Calculated properties

Task: estimate the r2SCAN result for lithium gallium oxide (LiGaO2) (No. 92).
Answer: shear modulus 43 GPa and Young's modulus 111 GPa

Q: What does r2SCAN give for calcium platinum silicide (CaPtSi) (No. 198)?
A: The shear modulus is 23 GPa and the Young's modulus is 64 GPa.

Q: What does r2SCAN+U give for AlBFeO12P3 (No. 147)?
A: The shear modulus is 55 GPa and the Young's modulus is 134 GPa.

Q: What does r2SCAN+U+rVV10 give for Cu2BeO3 (Pmmn)?
A: The shear modulus is 46 GPa and the Young's modulus is 124 GPa.

Q: What does PBEsol give for zirconium silicide (Zr2Si) (No. 140)?
A: The shear modulus is 93 GPa and the Young's modulus is 226 GPa.

Task: estimate the r2SCAN result for FN3Ti3 (No. 123).
Answer: shear modulus 145 GPa and Young's modulus 362 GPa

Task: estimate the PBEsol result for CIn2NTi4 (No. 164).
Answer: shear modulus 102 GPa and Young's modulus 247 GPa

Task: estimate the r2SCAN result for CaCu2H2NiO10V2 (No. 4).
Answer: shear modulus 41 GPa and Young's modulus 106 GPa

Task: estimate the r2SCAN result for lithium titanium oxide (Li3Ti4O8) (No. 25).
Answer: shear modulus 115 GPa and Young's modulus 281 GPa

Task: estimate the r2SCAN result for C1b CoMnSb.
Answer: shear modulus 61 GPa and Young's modulus 153 GPa

Q: What does r2SCAN give for strontium zinc antimonide (SrZn2Sb2) (No. 164)?
A: The shear modulus is 19 GPa and the Young's modulus is 50 GPa.

Q: What does r2SCAN give for Cs2O16Se7 (No. 143)?
A: The shear modulus is 6 GPa and the Young's modulus is 16 GPa.

Task: estimate the PBEsol result for MgHfNbN3 (Imm2).
Answer: shear modulus 176 GPa and Young's modulus 429 GPa

Task: estimate the r2SCAN result for BaMgNi2O6 (R-3).
Answer: shear modulus 49 GPa and Young's modulus 128 GPa

Q: What does r2SCAN give for gallium aluminum arsenide (Ga4AlAs5) (No. 82)?
A: The shear modulus is 47 GPa and the Young's modulus is 116 GPa.

Task: estimate the r2SCAN result for CoSn-type PtTl.
Answer: shear modulus 40 GPa and Young's modulus 107 GPa